r2SCAN with HSE06 band edges run on GaAl3O6 [R-3], N on O's site, site 18f at 0.01 0.71 0.37, in the growth that favours it most (remark: further charges may be stable) finished: formation energy with Fermi level in mid gap = 2.41 eV
HSE run on Ag3NbS4 [P-43m], silver-on-niobium antisite (remark: further charges may be stable) finished: transition level above valence band (-2/-3) = 2.45 eV, transition level below conduction band (-2/-3) = 0.11 eV
r²SCAN run on LiC2O2 [C2/m], self-trapped hole finished: trapping energy = 0.39 eV
r2SCAN+U run on NaLaNiWO6 [P21/m], (001) surface, ending in half a plane of Na2O2 over WO2 finished: surface energy = 0.75 J/m²
r²SCAN run on Pd3Tl2S2 [R-3m], (0001) surface, ending in Tl over S and, on the other side, ending in S over Pd3Tl finished: mean surface energy = 0.33 J/m², mean tensile surface stress averaged over directions = 0.8 N/m
HSE run on Co2ClF3 [C2/m] finished: calculated layer band gap = 4.77 eV
r²SCAN run on Mg2B [R3m], (0001) surface, ending in Mg over 2 B finished: work function = 4.25 eV
HSE run on zinc-blende Si0.5Ge0.5, fluorine interstitial, an ordered alloy (remark: F_i(+1) can rearrange into a lower defect; F_i can rearrange into a lower defect; shallow levels aren't counted) finished: highest stable charge = 1 e